Computed values

Within transition-state theory on r2SCAN+rVV10, the reaction [C2H3O2]* + Hf(NO3)4 → NO3* + [C2H3O2]Hf(NO3)3 at a full inhibitor layer of acetic acid (bound by AcOH + OH* → C2H3O2* + H2O; 3.4 per nm²) on a-SiO2 slab with 4.1 surface OH per nm² (10 Pa gas pressure, 1.45 nm² cell) (remark: not checked against measurements; an unconfirmed saddle; one patch of a glass that a learned potential made; the slab has a lower form; with estimated vibrations) is found to have a log10 of the net rate per site in s⁻¹, ignoring competing reactions (150 °C) of -9.4, a log10 of the net rate per site in s⁻¹, ignoring competing reactions (250 °C) of -7.3 and a log10 of the net rate per site in s⁻¹, ignoring competing reactions (350 °C) of -6.7.
The reaction N-H* + Ru(tmm)(CO)3 → N-Ru(CO)3(tmm·H)* (Ru(tmm)(CO)3 = tricarbonyl(trimethylenemethane)ruthenium) at a full inhibitor layer of trichloro(propyl)silane (bound by Si(nPr)Cl3 + H* → SiC3H7Cl2* + HCl; 2.6 per nm²), less one molecule per cell, on amorphous Si3N4, surface groups: 4.3 NH2/nm² + 4.3 NH/nm² (10 Pa gas pressure, 1.16 nm² cell) was studied in transition-state theory on r2SCAN+rVV10 (remark: not checked against measurements; from a constrained structure, not a true saddle; its edge-sharing tetrahedra may be unusually reactive; one patch of a glass that a learned potential made; the product can fall back, so it assumes a further step that takes 1 s; the slab has a lower form; the true top may be higher; with estimated vibrations), where its log10 of the net rate per site in s⁻¹, ignoring competing reactions (150 °C) equals -22.5, its log10 of the net rate per site in s⁻¹, ignoring competing reactions (250 °C) equals -20.8 and its log10 of the net rate per site in s⁻¹, ignoring competing reactions (350 °C) equals -19.6.
The reaction AlEt3 → AlEt2* + Et* (AlEt3 = triethylaluminium) on clean Ru(0001) surface (10 Pa gas pressure, 1.01 nm² cell) was studied in transition-state theory on optB88-vdW//r2SCAN+rVV10 (remark: r2SCAN+rVV10 missed its lab check on sticking probabilities; an upper limit; no saddle was found; other bonds change too), where its log10 of the net rate per site in s⁻¹, ignoring competing reactions (150 °C) equals 4.4, its log10 of the net rate per site in s⁻¹, ignoring competing reactions (250 °C) equals 4.3, its log10 of the net rate per site in s⁻¹, ignoring competing reactions (350 °C) equals 4.3 and its log10 of the net rate per site in s⁻¹, ignoring competing reactions (450 °C) equals 2.5.
The reaction HfCp2Cl2 → HfC10H10Cl* + Cl* (HfCp2Cl2 = dichlorobis(cyclopentadienyl)hafnium) on amorphous HfO2 with 6.7 OH per nm² (1.19 nm² cell, gas at 10 Pa) was studied in transition-state theory on optB88-vdW//r2SCAN+rVV10 (remark: r2SCAN+rVV10 missed its lab check on sticking probabilities; one patch of a glass that a learned potential made; the product can fall back, so it assumes a further step that takes 1 s; the saddle covers only part of the step; with estimated vibrations), where its log10 of the net rate per site in s⁻¹, ignoring competing reactions (150 °C) equals -2.6, its log10 of the net rate per site in s⁻¹, ignoring competing reactions (250 °C) equals -1.9, its log10 of the net rate per site in s⁻¹, ignoring competing reactions (350 °C) equals -3.8 and its log10 of the net rate per site in s⁻¹, ignoring competing reactions (450 °C) equals -5.3.